Simulation summary

DFT-r2SCAN predicts that the complex of two titanium atoms replacing two rhodium atoms in rhodium metal (Fm-3m, #225) (cell with 108 lattice sites, actual separation 2.89 Å, nominal site separation 2.69 Å, 4 mutual host neighbours) has a relaxation volume change ΔV_rel on pairing of 0.1 Å3, a largest displacement among the host lattice atoms of 0.04 Å, a net Bader charge of titanium of 1.50 e, a closest Ti-Rh contact of 2.60 Å and an off-centre shift of titanium relative to its lattice site of 0.10 Å.
LC-ωPBE-D3(BJ)/SMD//B3LYP-D4 predicts that the aqueous oxidation of the Si-Si bond of SiH(NH2)2-SiH3 (a cluster model of silicon-rich nitride) by peracetic acid (3 additional explicit water molecules, 1 M etchant, stepwise oxidation) (remark: this method missed its lab check) has an activation free energy at 25 °C (largest rise from the reactants or any earlier minimum) of 46.1 kJ/mol and a log10(k_Eyring/s⁻¹) per bond at 25 °C with 1 mol/L etchant of 4.7.
DFT-r2SCAN gives the point defect Zn(Ta) in tantalum hemicarbide (P-3m1, #164) an atomic magnetic moment of zinc of 0 Bohr magnetons, a relaxation volume of -1.1 Å3, a closest Zn-C contact of 2.42 Å and a closest Zn-Ta contact of 2.84 Å.
ωB97M-V/C-PCM//B3LYP-D4 with no outer waters gives I⁻ coordination to the [ZnI(H2O)5]⁺ cation in water, giving neutral [ZnI2(H2O)2] with loss of 3 H2O (remark: the same calculation in ωB97M-V/SMD missed its lab check) a decadic logarithm of the complexation constant at 25 °C of 3.2.
harmonic transition-state theory on r2SCAN+rVV10//rev-vdW-DF2 predicts that the reaction Al(acac)I2* → AlI2* + acac* on Al/Cu-terminated η2-CuAl(001) (axes b < c < a) (acac: acetylacetonate) (remark: the same calculation in rev-vdW-DF2 missed its lab check on barriers) has a log10 of the forward rate coefficient in s⁻¹ at 200 °C of 5.3, a log10 of the forward rate coefficient in s⁻¹ at 300 °C of 7.1, a log10 of the forward rate coefficient in s⁻¹ at 400 °C of 8.3, a log10(k_rev/s⁻¹) at 300 °C, per site at unit coverages of 9.8 and a log10 of the reactive sticking probability at 300 °C of 0.0.
harmonic transition-state theory on rev-vdW-DF2 predicts that the reaction SiHCl3* → SiCl3* + H* on Si-terminated ZrSi2(021) (axes c < a < b) (remark: this method missed its lab check on barriers) has a log10 of the forward rate coefficient in s⁻¹ at 200 °C of 10.7, a log10 of the forward rate coefficient in s⁻¹ at 300 °C of 10.9, a log10 of the forward rate coefficient in s⁻¹ at 400 °C of 11.1, a log10(k_rev/s⁻¹) at 300 °C, per site at unit coverages of 0.0 and a log10 of the reactive sticking probability at 300 °C of -1.9.
PBEsol ΔSCF on r2SCAN+rVV10 geometries gives a C atom (bonded to H and 2 C; one of 5 alike) of intact adsorbed PhSH on O-precovered Ru(0001) (0.25 ML, hcp sites, 2×2) (coverage 0.99 × 10¹⁴ cm⁻²) (remark: not checked against measurements; at best metastable, as a reacted form is lower) a core-level C 1s binding-energy shift (relative to C bonded to H and 2 C in gaseous PhSH, a mean over 5 such atoms, after adding the adsorbate-free surface's work function) of -0.68 eV.
r2SCAN+rVV10 predicts that one O2 molecule on defect-free suspended single-layer InSe (dissociative chemisorption state) (remark: bonds of the sheet break open; one such state, which may not be the lowest) has a calculated Γ–Γ electronic gap with 64 membrane atoms per supercell of 2.06 eV.